Computed values

At the r2SCAN+rVV10 level, the reaction S-S + HCl → S-Cl + H-S of one molecule with one S-S bond in amorphous GeS2 (at one 2.05 Å bond picked for a low transition state, with the attacked S bonded to 1 S and 1 Ge, and the leaving S to 1 S and 1 Ge at an angle of 100° to the bond) (remark: a learned potential made the glass) shows a ZPE correction to the energy of the reactant complex (relative to the isolated molecule and pristine glass) of 0.04 eV.